Calculations on the reaction OH* + BuSH → SBu* + H2O (BuSH = butanethiol) on amorphous TiO2 with 4.1 OH per nm² (1.46 nm² cell, gas at 10 Pa) with transition-state theory on ωB97M-V//r²SCAN+rVV10 (remark: r2SCAN+rVV10 missed its lab check on sticking probabilities; one patch of a glass that a learned potential made) yield a log10 of the net rate per site in s⁻¹, ignoring competing reactions (150 °C) of 1.3, a log10 of the net rate per site in s⁻¹, ignoring competing reactions (250 °C) of 1.5, a log10 of the net rate per site in s⁻¹, ignoring competing reactions (350 °C) of 1.6 and a log10 of the net rate per site in s⁻¹, ignoring competing reactions (450 °C) of 1.6.
With transition-state theory on r²SCAN+rVV10, we obtain for the reaction [C2H3O2]* + Hf(MeCp)2Me(OMe) → Me* + [C2H3O2]Hf(MeCp)2(OMe)* (Hf(MeCp)2Me(OMe) = methoxo(methyl)bis(methylcyclopentadienyl)hafnium) at a full inhibitor layer of acetic acid (bound by AcOH → C2H3O2* + ½ H2; 6.7 per nm²) on bare (111) face of copper (at a gas pressure of 10 Pa, in a 1.48 nm² simulation cell) (remark: not checked against measurements; a higher saddle may lie on the way; a product has no bond to the surface, and might desorb; an unconfirmed saddle; with estimated vibrations) a log10 of the net rate per site in s⁻¹, ignoring competing reactions (150 °C) of -26.2, a log10 of the net rate per site in s⁻¹, ignoring competing reactions (250 °C) of -21.9 and a log10 of the net rate per site in s⁻¹, ignoring competing reactions (350 °C) of -18.9.
With transition-state theory on rev-vdW-DF2//r²SCAN+rVV10, we obtain for the reaction OH* + aniline → NHPh* + H2O on amorphous Al2O3 with 7.2×10¹⁴ OH/cm² (at a gas pressure of 10 Pa, in a 1.11 nm² simulation cell) (remark: this method missed its lab check on sticking probabilities; one patch of a glass that a learned potential made; the slab has a lower form) a log10 of the net rate per site in s⁻¹, ignoring competing reactions (150 °C) of -4.5, a log10 of the net rate per site in s⁻¹, ignoring competing reactions (250 °C) of -3.3, a log10 of the net rate per site in s⁻¹, ignoring competing reactions (350 °C) of -3.0 and a log10 of the net rate per site in s⁻¹, ignoring competing reactions (450 °C) of -2.7.
Calculations on the reaction tBuCOOH → O2CtBu* + H* (by O-H scission; tBuCOOH = pivalic acid) on amorphous HfO2 with 6.7×10¹⁴ OH/cm² (at a gas pressure of 10 Pa, in a 1.19 nm² simulation cell) with transition-state theory on rev-vdW-DF2//r²SCAN+rVV10 (remark: this method missed its lab check on sticking probabilities; a lower path may exist; an unconfirmed saddle; one patch of a glass that a learned potential made; other bonds change too; the product can fall back, so it assumes a further step that takes 1 s; with estimated vibrations) yield a log10 of the net rate per site in s⁻¹, ignoring competing reactions (150 °C) of 1.3, a log10 of the net rate per site in s⁻¹, ignoring competing reactions (250 °C) of -0.4, a log10 of the net rate per site in s⁻¹, ignoring competing reactions (350 °C) of -2.6 and a log10 of the net rate per site in s⁻¹, ignoring competing reactions (450 °C) of -4.2.
With transition-state theory on r²SCAN+rVV10, we obtain for the reaction Hf(NMe2)4 → C8H23HfN4* + H* (by C-H scission; Hf(NMe2)4 = tetrakis(dimethylamido)hafnium) at a full inhibitor layer of HCOOH (bound by HCOOH → CHO2* + ½ H2; 7.4 per nm²), less one molecule per cell, on bare W(110) (1.48 nm² cell, gas at 10 Pa) (remark: not checked against measurements; assumes that the H is carried off; with estimated vibrations) a log10 of the net rate per site in s⁻¹, ignoring competing reactions (150 °C) of -6.8, a log10 of the net rate per site in s⁻¹, ignoring competing reactions (250 °C) of -6.8 and a log10 of the net rate per site in s⁻¹, ignoring competing reactions (350 °C) of -6.8.
Calculations on the reaction O-H* + Ru(EtCp)2 → O-Ru(EtCp)* + EtCpH (Ru(EtCp)2 = bis(ethylcyclopentadienyl)ruthenium) at a full inhibitor layer of butyl(dimethylamino)dimethylsilane (bound by SiMe2(nBu)(NMe2) + H* → SiC6H15* + C2H7N; 2.1 per nm²) on amorphous SiO2 with 4.1×10¹⁴ OH/cm² (at a gas pressure of 10 Pa, in a 1.45 nm² simulation cell) with transition-state theory on rev-vdW-DF2//r²SCAN+rVV10 (remark: not checked against measurements; an unconfirmed saddle; one patch of a glass that a learned potential made; the separated products may be too high; the slab has a lower form; with estimated vibrations) yield a log10 of the net rate per site in s⁻¹, ignoring competing reactions (150 °C) of -27.7, a log10 of the net rate per site in s⁻¹, ignoring competing reactions (250 °C) of -23.0 and a log10 of the net rate per site in s⁻¹, ignoring competing reactions (350 °C) of -19.8.
With transition-state theory on r²SCAN+rVV10, we obtain for the reaction [C2H3O2]* + Ru(dmbd)(CO)3 → [C2H3O2]Ru(dmbd)(CO)2* + CO (Ru(dmbd)(CO)3 = tricarbonyl(2,3-dimethylbutadiene)ruthenium) at a full inhibitor layer of acetic acid (bound by AcOH + NH2* → C2H3O2* + NH3; 4.3 per nm²) on a-Si3N4 surface bearing 4.3 NH2 groups and 4.3 NH groups per nm² (at a gas pressure of 10 Pa, in a 1.16 nm² simulation cell) (remark: not checked against measurements; a spectator ligand has slipped on or left its metal; from a constrained structure, not a true saddle; its edge-sharing tetrahedra may be unusually reactive; one patch of a glass that a learned potential made; the slab has a lower form; the true top may be higher; with estimated vibrations) a log10 of the net rate per site in s⁻¹, ignoring competing reactions (150 °C) of -19.0, a log10 of the net rate per site in s⁻¹, ignoring competing reactions (250 °C) of -16.0 and a log10 of the net rate per site in s⁻¹, ignoring competing reactions (350 °C) of -14.0.
Calculations on the reaction N-H* + RuCpEt(CO)2 → N-Ru(C5H5)(CO)2* + C2H6 (RuCpEt(CO)2 = dicarbonyl(cyclopentadienyl)(ethyl)ruthenium) on AlN(0001), with NH2 on three in four of the top Al atoms and NH3 on the rest (1.00 nm² cell, gas at 10 Pa) with transition-state theory on r²SCAN+rVV10 (remark: this method missed its lab check on sticking probabilities; a lower path may exist; the polar slab has an unscreened field; with estimated vibrations) yield a log10 of the net rate per site in s⁻¹, ignoring competing reactions (150 °C) of -26.5, a log10 of the net rate per site in s⁻¹, ignoring competing reactions (250 °C) of -21.5, a log10 of the net rate per site in s⁻¹, ignoring competing reactions (350 °C) of -18.0 and a log10 of the net rate per site in s⁻¹, ignoring competing reactions (450 °C) of -15.5.
Calculations on the reaction Si-H* + B2H6 → Si-B2H5* + H2 on H-passivated Si(100)-2×1 with each dimer atom bonded to one H (at a gas pressure of 10 Pa, in a 1.18 nm² simulation cell) with transition-state theory on ωB97M-V//r²SCAN+rVV10 (remark: r2SCAN+rVV10 missed its lab check on sticking probabilities; a lower path may exist; other bonds change too) yield a log10 of the net rate per site in s⁻¹, ignoring competing reactions (150 °C) of -15.9, a log10 of the net rate per site in s⁻¹, ignoring competing reactions (250 °C) of -12.4, a log10 of the net rate per site in s⁻¹, ignoring competing reactions (350 °C) of -10.0 and a log10 of the net rate per site in s⁻¹, ignoring competing reactions (450 °C) of -8.2.
Calculations on the reaction [C4H9O3P]H* + MoF6 → [C4H9O3P]MoF5* + HF at a full inhibitor layer of butylphosphonic acid (bound by BuPO3H2 → PC4H10O3* + ½ H2; 5.6 per nm²) on bare TiN(100) (1.78 nm² cell, gas at 10 Pa) with transition-state theory on rev-vdW-DF2//r²SCAN+rVV10 (remark: not checked against measurements; from a constrained structure, not a true saddle; its electronic state is in doubt; the adsorbed precursor is ionized, so this holds only at about one per cell; the final products' energy is unknown; with estimated vibrations) yield a log10 of the net rate per site in s⁻¹, ignoring competing reactions (250 °C) of -35.4, a log10 of the net rate per site in s⁻¹, ignoring competing reactions (400 °C) of -27.6 and a log10 of the net rate per site in s⁻¹, ignoring competing reactions (550 °C) of -22.7.
Calculations on the reaction SiMe3Cl → SiMe3* + Cl* (SiMe3Cl = chlorotrimethylsilane) on bare (0001) face of ruthenium (at a gas pressure of 10 Pa, in a 1.01 nm² simulation cell) with transition-state theory on optB88-vdW//r²SCAN+rVV10 (remark: r2SCAN+rVV10 missed its lab check on sticking probabilities; with estimated vibrations) yield a log10 of the net rate per site in s⁻¹, ignoring competing reactions (150 °C) of 1.0, a log10 of the net rate per site in s⁻¹, ignoring competing reactions (250 °C) of 0.8, a log10 of the net rate per site in s⁻¹, ignoring competing reactions (350 °C) of 0.6 and a log10 of the net rate per site in s⁻¹, ignoring competing reactions (450 °C) of -0.9.
Calculations on the reaction Mo(cht)(CO)3 → Mo(cht)(CO)2* + CO* (Mo(cht)(CO)3 = tricarbonyl(cycloheptatriene)molybdenum) at a full inhibitor layer of butanethiol (bound by BuSH → C4H9S* + ½ H2; 5.9 per nm²) on bare (110) face of molybdenum (at a gas pressure of 10 Pa, in a 1.54 nm² simulation cell) with transition-state theory on rev-vdW-DF2//r²SCAN+rVV10 (remark: not checked against measurements; from a constrained structure, not a true saddle; the final products' energy is unknown; the inhibitors move aside, over an unknown barrier; the top may be a constrained point on the way into the layer; with estimated vibrations) yield a log10 of the net rate per site in s⁻¹, ignoring competing reactions (150 °C) of -72.3, a log10 of the net rate per site in s⁻¹, ignoring competing reactions (250 °C) of -59.3 and a log10 of the net rate per site in s⁻¹, ignoring competing reactions (350 °C) of -50.5.